DFT results

Crystal & Symmetry & Case & Theory & Surface formation energy [J/m2] \\
\hline
Ag2CuAl2 intermetallic & Immm & (001) surface plane, 13.6 Å thick film & AM05 & 1.47 \\